When CaZn₄Si₃ (P4/mmm) is calculated with DFT (r2SCAN), the cell length a is 4.240 Å, the c lattice constant is 7.754 Å, the density ρ is 4.597 g/cm^3 and the average distance from each atom to its closest neighbor is 2.551 Å.
When IrAsS (Pca2₁) is calculated with DFT (r2SCAN), the electron effective mass is 0.63 m0.